DFT results

| crystal | case | theory | remark | result |
|---|---|---|---|---|
| amorphous GaZnO_x (Ga/Zn = 2/1) | O atom (neighbours Ga at 1.91 Å (which has 3 O), Ga at 1.92 Å (4 O), Ga at 1.92 Å (4 O), Zn at 2.36 Å (4 O); 3.17 Å from the defect) at an O vacancy (charge +1; the missing O was bonded to 2 Ga and 1 Zn; nearest metals Zn at 1.6 Å, Ga at 1.7 Å, Ga at 2.7 Å, Ga at 3.2 Å and Ga at 3.5 Å) | LAK on r2SCAN geometries | a learned potential made the glass; this form is never the stable one in HSE06 | net s spin on the atom (in its PAW sphere) 0.004 electrons; net p spin on the atom (in its PAW sphere) 0.061 electrons |
| rutile TiO2 with 4 Ta for Ti and 1 Ti vacancy in 12 formula units | lowest arrangement found, stress-free, space group P1 | DFT (PBEsol) | not checked against measurements; the rutile cell can't hold a distortion that may lower it | lowest zone-center optical phonon (35-atom cell, no LO-TO splitting) 26 cm-1; highest zone-center optical phonon (35-atom cell, no LO-TO splitting) 947 cm-1 |
| (2×1)-reconstructed Si(100) surface with one H per dimer atom, of which 0.8 per nm² are then replaced with Cl | recoil ejection of Cl from the surface, individual trajectory of chlorine recoiling perpendicularly outward from the very top of the slab, initial kinetic energy 5.013 eV, 1 Cl–Si bond to the surface, 0 K, 1.18 nm² cell | r2SCAN molecular dynamics | - | kinetic energy of the Cl along the normal (at 10.17 fs) 4.12 eV; kinetic energy of the Cl along the normal (at 22.44 fs) 2.84 eV; kinetic energy of the Cl along the normal (at 35.64 fs) 1.89 eV; kinetic energy of the Cl along the normal (at 53.24 fs) 1.14 eV; kinetic energy of the Cl along the normal (at 77.44 fs) 0.73 eV |
| monoclinic zirconium dioxide | C(O)-C(O) associate, charge -2, on the O site with 4 Zr at 2.15 to 2.27 Å and the O site with 3 Zr at 2.05 to 2.16 Å, atom: Zr with 5 O at 2.04 to 2.51 Å and 2 C at 2.13 to 2.19 Å, 2.1 Å from the defect | r2SCAN ΔSCF | such values missed their lab check, which had only other elements; less sure, as charge may have moved towards the hole | core-level Zr 3d binding-energy shift (relative to the perfect crystal) -2.17 eV; final-state (screening) part of the Zr 3d shift (relative to the perfect crystal) -0.52 eV |
| reduced-density amorphous InGaZnO₄ (ρ = 5.53 g cm⁻³) | Ga atom (neighbours O at 1.88, 1.90, 1.93 and 1.99 Å; H at 1.67 Å; nearest metal Zn at 2.93 Å; 1.67 Å from the defect) at interstitial H (charge -1; as H on metal; nearest metals Ga at 1.7 Å, Ga at 2.0 Å, Zn at 2.9 Å, Ga at 2.9 Å and Ga at 3.4 Å) | LAK on r2SCAN geometries | such values missed their lab check; a learned potential made the glass; usually not the lowest form at this charge; includes a lasting rearrangement of the glass; the sign means little, as η is near 1 | quadrupole coupling C_Q of ⁷¹Ga 12.6 MHz; field-gradient asymmetry η 0.90 |
| interstitial H near Si₃N₄ on polar GaN faces | defect bound to 1 N at q = +1 and to 1 Si at q = -1, located in amorphous Si₃N₄ 1.8 Å from interface 2 with N-polar (0001̄) GaN | r2SCAN meta-GGA | one site in one model; the H stays a proton, with its electrons on the stack's own atoms; its depth differs with its charge; the same calculation in HSE06 missed its lab check | effective correlation energy U (charge 0) -0.88 eV |
| pristine Mo(110) | full inhibitor layer of butanethiol (bound by BuSH → C4H9S* + ½ H2), surface cell area 1.54 nm², 5.9 molecules nm⁻² | RPBE//r2SCAN+rVV10 | r2SCAN+rVV10 missed its lab check on layers' densities and losses | mean reaction energy per molecule -1.13 eV; reaction energy of putting back the most weakly held molecule -0.16 eV |
| the 180° domain wall on (100) in polar orthorhombic (Pca21) HfO2 | with the tetragonal pattern kept and the polar layers in register, strained across the polar axis by +1.5% along a and 0% along b | r2SCAN+rVV10 | - | mean bond length of Hf (inside a domain) 2.151 Å; mean bond length of Hf (at the wall) 2.147 Å; mean bond length of Hf (at the moving wall's transition state) 2.159 Å |
| the reaction WCl5* + AlH3Cl* → WHCl5* + AlH2Cl* on W(110) | - | RPBE//rev-vdW-DF2 | this method puts whole depositions too far uphill; a pose with a barely broken bond is lower | reaction energy (each species adsorbed separately) 1.06 eV |
| CH₃CCHC(CH₂)O adsorbed on the Si-precovered (15.4 nm⁻²), Co/Si-terminated (100) surface of CoSi | simulation cell of 1.17 nm² in the surface plane | rev-vdW-DF2 | the surface itself rearranges | shortest bond from adsorbate C to surface Si 1.96 Å; shortest bond from adsorbate O to surface Si 1.69 Å; longest C-C bond length within the adsorbate 1.53 Å; C-O bond length within the adsorbate 1.38 Å |
| amorphous Ta2O5 with 4.7 OH per nm² | reaction O-H* + RuCpEt(CO)2 → O-RuEt(CO)2* + CpH (RuCpEt(CO)2 = dicarbonyl(cyclopentadienyl)(ethyl)ruthenium), 1.27 nm² cell, gas at 10 Pa | transition-state theory on ωB97M-V//r2SCAN+rVV10 | r2SCAN+rVV10 missed its lab check on sticking probabilities; one patch of a glass that a learned potential made; the slab has a lower form; with estimated vibrations | log10 of the net rate per site in s⁻¹, ignoring competing reactions (150 °C) -11.1; log10 of the net rate per site in s⁻¹, ignoring competing reactions (250 °C) -8.7; log10 of the net rate per site in s⁻¹, ignoring competing reactions (350 °C) -7.2; log10 of the net rate per site in s⁻¹, ignoring competing reactions (450 °C) -6.2 |
| Si-terminated hexagonal MoSi₂(101̄1) with adsorbed SiO | - | detailed balance with unit sticking on RPBE//rev-vdW-DF2 | the same calculation in rev-vdW-DF2 missed its lab check on binding energies | log10 of the desorption rate constant in s⁻¹ (200 °C) -4.1; log10 of the desorption rate constant in s⁻¹ (300 °C) -0.5; log10 of the desorption rate constant in s⁻¹ (400 °C) 2.0 |
| ligand substitution [Ru(H₂O)₆]³⁺ + C₆H₄NO₂⁻ → [Ru(C₆H₄NO₂)(H₂O)₄]²⁺ + 2 H₂O in water | ligand, in any protonation state: picolinate | r2SCAN-D4/SMD//B3LYP-D4 with 12 explicit outer waters | the same calculation in ωB97M-V/SMD missed its lab check; the method's mean absolute error on like measurements is 1.9 log units | log10 of the binding constant at 25 °C 17.3 |
| FSG (SiOF) with 7 at.% F (modeled as Si₃₆F₈O₆₈) | reaction Si-F + HCl → Si-Cl + HF of one molecule with one Si-F bond, attack at a single representative 1.58 Å bond, on a four-coordinate Si with F at 1.58 Å and O at 1.60, 1.60 and 1.63 Å, departing F bound to 1 Si | r2SCAN on r2SCAN+rVV10 geometries | not checked against measurements; the glass is a bond-switching model | energy of the molecule beside the bond before it reacts (relative to the free gas and the empty glass) 0.00 eV |
| brookite TiO2 with 4 La for Ti and 2 O vacancies in 8 formula units | lowest arrangement found, stress-free, space group P1 | r2SCAN+rVV10 | not checked against measurements; the brookite cell is probably only metastable; the brookite cell is partly reconstructed; the brookite cell's phonons weren't tested | mean bond length of La 2.431 Å; effective coordination number of La 5.9; mean bond length of Ti 1.864 Å; effective coordination number of Ti 4.5 |
| clean Si(001)-(2×1) with one top-layer As neighbour that is not bonded to the reaction site, at the nearest like site | reaction BH3(g) → BH2* + H* (dissociative adsorption) at the two atoms of one dimer (bare Si and bare Si), 2.36 nm² slab cell | r2SCAN+rVV10 | not checked against measurements | adsorption energy before reaction (negative if bound) -2.22 eV; reaction energy (from the separated reactants to the product) -2.20 eV |